Calculated properties

C₆Br₆ [P2₁/c] (-1.5% isotropic strain within the (100) plane) was studied in HSE06+D3, where its distance from C to its farthest first-shell neighbor equals 1.397 Å and its lattice strain Δd/d_0 of the (100) planes equals 1.154 %.
Within HSE06+D3, C₈H₁₀N₂O₆ [P1] (at a pressure of 3 GPa) is found to have a distance from C to its farthest first-shell neighbor of 1.319 Å and a volume change of -13.53 %.
Within r²SCAN+D3(BJ), C20H18 [C2] (at 3 GPa) is found to have a distance from C to its farthest first-shell neighbor of 1.499 Å and a volume change of -14.64 %.
Si7C [Pm] (at 7.5 GPa) was studied in r²SCAN, where its distance from C to its farthest first-shell neighbor equals 2.036 Å and its volume change equals -5.947 %.
Within r²SCAN+D3(BJ), C₂₈H₂₄N₂O₄S₄ [P1̄] is found to have a distance from C to its farthest first-shell neighbor of 1.484 Å.
Co₅GaC₂ [Immm] was studied in GGA-PBEsol, where its distance from C to its farthest first-shell neighbor equals 2.141 Å.
Within r²SCAN+D3(BJ), C8H9NSe [P-1] (at 0.5 GPa) is found to have a distance from C to its farthest first-shell neighbor of 1.497 Å and a volume change of -4.690 %.
Within r²SCAN+D3(BJ), C4H10N2O4 [P212121] is found to have a distance from C to its farthest first-shell neighbor of 1.328 Å.
C4H4GaI3N2 [P-1] (-3.6% biaxial strain in the (010) plane) was studied in r²SCAN+D3(BJ), where its distance from C to its farthest first-shell neighbor equals 1.082 Å.
SnGe₄C [Cm] (uniaxially strained by -1.5% along [001]) was studied in r²SCAN, where its distance from C to its farthest first-shell neighbor equals 2.206 Å and its average Poisson strain equals 0.449 %.
C₉H₅N [P1̄] (at a pressure of 0.5 GPa) was studied in r²SCAN+D3(BJ), where its distance from C to its farthest first-shell neighbor equals 1.408 Å and its volume change equals -4.282 %.
C₁₂H₁₄N₄O₂ [P2₁/c] (at a pressure of 6 GPa) was studied in HSE06+D3, where its distance from C to its farthest first-shell neighbor equals 1.442 Å and its volume change equals -18.95 %.
CIF3 [Cmc21] (-0.75% biaxial strain in the (010) plane) was studied in HSE06+D3, where its distance from C to its farthest first-shell neighbor equals 1.335 Å and its lattice strain Δd/d_0 of the (010) planes equals -0.001 %.
Within r²SCAN, V₃GaC [Cmcm] (at a pressure of 1.5 GPa) is found to have a distance from C to its farthest first-shell neighbor of 2.022 Å and a volume change of -0.779 %.
C₁₈H₁₂ [C2/c] (at a pressure of 1 GPa) was studied in HSE06+D3, where its distance from C to its farthest first-shell neighbor equals 1.441 Å and its volume change equals -6.699 %.
C4H6O2 [P21/c] (at 6 GPa) was studied in HSE06+D3, where its distance from C to its farthest first-shell neighbor equals 1.487 Å and its volume change equals -21.26 %.